{"formula": "C14H15ClHg2I2N2OS", "sg": "P-1", "xc": "r²SCAN+rVV10", "V_zz(O) [×10²¹ V/m²]": 16.4, "EFG asymmetry (O)": 0.28, "unsigned quadrupole coupling constant (QCC) of O [MHz]": 10.1, "highest nuclear quadrupole resonance frequency of oxygen [MHz]": 2.99, "V_zz(S) [×10²¹ V/m²]": -19.4, "EFG asymmetry (S)": 0.32}
{"formula": "cubic Cu3ZnNi4O12 (copper zinc nickel oxide)", "sg": "Im-3", "xc": "r²SCAN+U", "n(O 2p) per atom summed over filled states": 5.0, "DOS-weighted average of E − E_F over occupied O 2p states [eV]": -3.48}